triclinic C15H17Cl2NO2 in P-1, triclinic; r2SCAN+rVV10; nearest neighbours (C–H) 1.08 Å; nearest neighbours (C–O) 1.21 Å; nearest neighbours (C–C) 1.38 Å; nearest neighbours (C–N) 1.46 Å; nearest neighbours (C–Cl) 1.73 Å
tetragonal Cl2Fe2O5Sr3 in I4/mmm, tetragonal; r2SCAN+U; nearest neighbours (Fe–O) 1.88 Å; nearest neighbours (Sr–O) 2.54 Å; nearest neighbours (Fe–Cl) 3.00 Å
monoclinic Cu2Pd8V in C2/m, monoclinic; r²SCAN; nearest neighbours (Pd–Cu) 2.64 Å; nearest neighbours (V–Pd) 2.67 Å; nearest neighbours (Pd–Pd) 2.69 Å
tetragonal O12Sr4Ti3Zr in P4/mmm, tetragonal; r²SCAN; nearest neighbours (Ti–O) 1.92 Å; nearest neighbours (Zr–O) 1.99 Å; nearest neighbours (Sr–O) 2.75 Å
orthorhombic Co2O6RaSr in Amm2, orthorhombic; r2SCAN+U; nearest neighbours (Co–O) 1.87 Å; nearest neighbours (Sr–O) 2.81 Å; nearest neighbours (Ra–O) 2.82 Å
monoclinic Br2Li2O2 in C2/m, monoclinic; r2SCAN+rVV10; nearest neighbours (O–O) 1.21 Å; nearest neighbours (Li–Br) 2.61 Å
orthorhombic Al4Mg in Immm, orthorhombic; r²SCAN; nearest neighbours (Al–Al) 2.81 Å; nearest neighbours (Mg–Mg) 2.89 Å
rhombohedral Li2O6PuSc in R3, rhombohedral; r²SCAN; nearest neighbours (Li–O) 1.99 Å; nearest neighbours (Pu–O) 2.00 Å; nearest neighbours (Sc–O) 2.08 Å